a Ga vacancy with added 3 H near the interface of amorphous SiO2 on amorphous InGaZnO4 (model 2), 2.4 Å into the amorphous InGaZnO4 from interface 1
functional: TASK
remark: one site in one model; a metastable level in HSE06; the glass itself may hold the carrier; includes a wider rearrangement of the stack; an unsure charge correction; the same calculation in HSE06 missed its lab check
thermodynamic charge-state transition energy (+4/+3) measured from the valence band top of amorphous InGaZnO4: 0.77 eV
thermodynamic charge-state transition energy (+3/+2) measured from the valence band top of amorphous InGaZnO4: 0.09 eV